Simulation summary

When Zr2AlSiGe (space group Imm2, no. 44) is calculated with HSE06 hybrid DFT, the volume is 17.6 Å³ per atom.